Computed values

[r2SCAN + transition-state theory] interstitial hydrogen in low-density amorphous InGaZnO₄ (4.75 g/cm³), number of atoms: 168, sample index: 8 (remark: a learned potential made the glass; the activation energy is too high, to judge by measurements): log10(D [cm²/s]) (q = +1, T = 100 °C) = -25.0, log10(D [cm²/s]) (q = +1, T = 200 °C) = -20.1, log10(D [cm²/s]) (q = +1, T = 300 °C) = -16.9, log10(D [cm²/s]) (q = +1, T = 400 °C) = -14.7